Calculated properties

SSiTi (P4/nmm, tetragonal) | anisotropic Eliashberg theory in PBEsol | superconducting critical temperature Tc (anisotropic Migdal–Eliashberg): 0.0 K
Nb7Zr (R-3m, rhombohedral) | anisotropic Eliashberg theory in PBEsol | superconducting critical temperature Tc (anisotropic Migdal–Eliashberg): 16.8 K
I2Sc2Sn (R-3m, rhombohedral) | anisotropic Eliashberg theory in PBEsol | superconducting critical temperature Tc (anisotropic Migdal–Eliashberg): 0.0 K
Al2LaZn2 (I4/mmm, tetragonal) | anisotropic Eliashberg theory in PBEsol | superconducting critical temperature Tc (anisotropic Migdal–Eliashberg): 0.0 K
InLi2 (Cmcm, orthorhombic) | anisotropic Eliashberg theory in PBEsol | superconducting critical temperature Tc (anisotropic Migdal–Eliashberg): 0.2 K
β-MgPd3 (Pm-3m, cubic) | anisotropic Eliashberg theory in PBEsol | superconducting critical temperature Tc (anisotropic Migdal–Eliashberg): 0.0 K
Sr2Rh2Ir3B4 (F222) | anisotropic Eliashberg theory in PBEsol | superconducting critical temperature Tc (anisotropic Migdal–Eliashberg): 8.4 K
Ba4Ga2Pt (P-3m1, trigonal) | anisotropic Eliashberg theory in PBEsol | superconducting critical temperature Tc (anisotropic Migdal–Eliashberg): 0.0 K
NaCuAs (P4/nmm) | anisotropic Eliashberg theory in PBEsol | superconducting critical temperature Tc (anisotropic Migdal–Eliashberg): 0.0 K
testibiopalladite (PdSbTe) | anisotropic Eliashberg theory in PBEsol | superconducting critical temperature Tc (anisotropic Migdal–Eliashberg): 0.1 K; vs experiment: PdSbTe (pyrite type, Pa-3): superconducting temperature 1.2 K
BaGe (Cmcm, orthorhombic) | anisotropic Eliashberg theory in PBEsol | superconducting critical temperature Tc (anisotropic Migdal–Eliashberg): 0.0 K
Au3Pd (I4/mmm, tetragonal) | anisotropic Eliashberg theory in PBEsol | superconducting critical temperature Tc (anisotropic Migdal–Eliashberg): 0.0 K
B2Hf2Mo (Cmmm, orthorhombic) | anisotropic Eliashberg theory in PBEsol | superconducting critical temperature Tc (anisotropic Migdal–Eliashberg): 0.6 K
BiLa6Pb (Fm-3m, cubic) | anisotropic Eliashberg theory in PBEsol | superconducting critical temperature Tc (anisotropic Migdal–Eliashberg): 5.4 K
In3Pb4 (R-3m, rhombohedral) | anisotropic Eliashberg theory in PBEsol | superconducting critical temperature Tc (anisotropic Migdal–Eliashberg): 3.8 K
CuGeNb3Ti (C2, monoclinic) | anisotropic Eliashberg theory in PBEsol | superconducting critical temperature Tc (anisotropic Migdal–Eliashberg): 0.4 K
BaGePt3 (P4mm, tetragonal) | anisotropic Eliashberg theory in PBEsol | superconducting critical temperature Tc (anisotropic Migdal–Eliashberg): 0.0 K
CsCl-type AlY | anisotropic Eliashberg theory in PBEsol | superconducting critical temperature Tc (anisotropic Migdal–Eliashberg): 0.0 K
CaLa5Sn2 (I4/mmm, tetragonal) | anisotropic Eliashberg theory in PBEsol | superconducting critical temperature Tc (anisotropic Migdal–Eliashberg): 3.6 K
CuPSe3 (P-31m) | anisotropic Eliashberg theory in PBEsol | superconducting critical temperature Tc (anisotropic Migdal–Eliashberg): 6.3 K
AsIrLaO (P4/nmm, tetragonal) | anisotropic Eliashberg theory in PBEsol | superconducting critical temperature Tc (anisotropic Migdal–Eliashberg): 0.7 K
Zn3Al (Pm-3m) | anisotropic Eliashberg theory in PBEsol | superconducting critical temperature Tc (anisotropic Migdal–Eliashberg): 0.8 K
BaCdPd (P63/mmc, hexagonal) | anisotropic Eliashberg theory in PBEsol | superconducting critical temperature Tc (anisotropic Migdal–Eliashberg): 0.0 K
LuS2Sc (P63/mmc, hexagonal) | anisotropic Eliashberg theory in PBEsol | superconducting critical temperature Tc (anisotropic Migdal–Eliashberg): 0.0 K